Calculated properties

We ran DFT-PBE on rock-salt AgF (space group Fm-3m, no. 225) (-1% biaxial strain in the (110) plane) and found that its mean Fermi velocity ⟨vF⟩ is 2.136 10⁵ m/s.
We ran DFT (r2SCAN) on SrPb (space group Cmcm, no. 63) (remark: doubtful) and found that its mean Fermi velocity ⟨vF⟩ is 4.842 10⁵ m/s.
When B2 AuMg (space group Pm-3m, no. 221) is calculated with SCAN (remark: doubtful), the mean Fermi velocity ⟨vF⟩ is 14.16 10⁵ m/s.
When EuCu (space group Pm-3m, no. 221) is calculated with DFT (LDA), the mean Fermi velocity ⟨vF⟩ is 3.045 10⁵ m/s and the largest single-site spin moment (m_max) is 6.713 μB.
We ran DFT (LDA) on HgSiNP (space group P-6m2, no. 187) (remark: doubtful) and found that its mean Fermi velocity ⟨vF⟩ is 3.350 10⁵ m/s.
When SnHgS2 (space group P4mm) is calculated with DFT (LDA), the mean Fermi velocity ⟨vF⟩ is 7.828 10⁵ m/s.
We ran DFT-PBE on B2 IrAl (space group Pm-3m, no. 221) and found that its mean Fermi velocity ⟨vF⟩ is 4.387 10⁵ m/s, its G_Hill is 94.50 GPa, its VRH Young's modulus is 250.3 GPa, its c11 is 310.9 GPa, its c44 is 135.4 GPa and its ν (Hill average) is 0.324.
We ran DFT (LDA) on CoAgCu (space group Imm2, no. 44) and found that its mean Fermi velocity ⟨vF⟩ is 2.216 10⁵ m/s, its near-EF spin polarization is -76.85 % and its largest single-site spin moment (m_max) is 1.587 μB.
When MnCoAlSi (space group F-43m) (+0.75% uniaxial strain along [111]) is calculated with optB88-vdW, the mean Fermi velocity ⟨vF⟩ is 3.269 10⁵ m/s, the strain energy is 0.533 meV per atom and the applied uniaxial stress (σ > 0 for tension) is 2.033 GPa.
When CoCuC2 (space group Amm2) is calculated with DFT-PBE, the mean Fermi velocity ⟨vF⟩ is 2.288 10⁵ m/s and the largest single-site spin moment (m_max) is 0.873 μB.
We ran PW91 on LiMg (space group P4/mmm, no. 123) (remark: doubtful) and found that its mean Fermi velocity ⟨vF⟩ is 9.117 10⁵ m/s.
When Pt2Mo-type VNi2 (-0.5% biaxial strain in the (100) plane) is calculated with DFT (r2SCAN), the mean Fermi velocity ⟨vF⟩ is 3.536 10⁵ m/s, the strain energy is 0.812 meV per atom and the average in-plane stress (tensile positive) is -2.042 GPa.
We ran DFT-PBE on AuSbS2 (space group C2/m) (at 1 GPa) (remark: doubtful) and found that its mean Fermi velocity ⟨vF⟩ is 8.150 10⁵ m/s.
When α-MnTe (space group P63/mmc, no. 194) is calculated with DFT (LDA), the mean Fermi velocity ⟨vF⟩ is 2.986 10⁵ m/s and the largest single-site spin moment (m_max) is 3.755 μB. In the lab, it shows an ordered moment of 5 μB (NiAs type, for Mn).
When 4H-Ag (+3% shear strain between [0001] and [11-20]) is calculated with DFT (r2SCAN), the mean Fermi velocity ⟨vF⟩ is 13.90 10⁵ m/s, the strain energy is 0.939 meV per atom and the τ is 0.585 GPa.
We ran r2SCAN+D3(BJ)-ATM on CuGaO2 (space group I4mm, no. 107) (at 16 GPa) and found that its mean Fermi velocity ⟨vF⟩ is 6.070 10⁵ m/s.
We ran DFT-PBE on α′-Ag3In (at 5 GPa) and found that its mean Fermi velocity ⟨vF⟩ is 12.12 10⁵ m/s.
When MgHgTe2 (space group P4/mmm) is calculated with DFT-PBEsol (remark: doubtful), the mean Fermi velocity ⟨vF⟩ is 7.106 10⁵ m/s.
We ran DFT-PBEsol on NiAs-type ScTe (+1% biaxial strain in the (0001) plane) (remark: doubtful) and found that its mean Fermi velocity ⟨vF⟩ is 3.472 10⁵ m/s.
When GaPb3 (space group Fm-3m, no. 225) is calculated with DFT-PBEsol (remark: doubtful), the mean Fermi velocity ⟨vF⟩ is 9.563 10⁵ m/s.
We ran DFT-PBE on TiSSe (space group R3m, no. 160) and found that its mean Fermi velocity ⟨vF⟩ is 1.941 10⁵ m/s.
We ran SCAN on TiSi (space group P4/nmm) (remark: doubtful) and found that its mean Fermi velocity ⟨vF⟩ is 2.892 10⁵ m/s.
When bcc In is calculated with r2SCAN+rVV10 (remark: doubtful), the mean Fermi velocity ⟨vF⟩ is 16.12 10⁵ m/s.
We ran rev-vdW-DF2 on ordered HgS0.5Se0.5 (space group Amm2, no. 38) (on the lattice of Pb2SSe) and found that its mean Fermi velocity ⟨vF⟩ is 2.808 10⁵ m/s.